Calculated properties

With r²SCAN+U, we obtain for a (11-3)-oriented Ni9Al2O12 surface [C2/m] a surface energy of 1.7 J/m².